First-principles data

According to isotropic Eliashberg theory in PBEsol, with spin-orbit coupling, B2 MgTl has a superconducting temperature by isotropic Eliashberg theory, with spin-orbit coupling of 2.0 K.